Computed values

At the HSE06 (partly with r²SCAN force constants) + T-matrix and Boltzmann transport level, Ga replacing C in 3C-silicon carbide (defect charge +2, spin moment 3 μB, concentration 1·10²⁰ cm⁻³, neglecting scattering by free electrons and holes) (remark: the same calculation in r2SCAN missed its lab check on dopants that give free carriers; leaves out scattering by the defect's spin or reorientation; may not be converged in the phonon mesh; from a small supercell, whose images affect the defect strongly) shows a κ_lat at room temperature with the defects modeled as pure mass disorder of 251 W/m·K.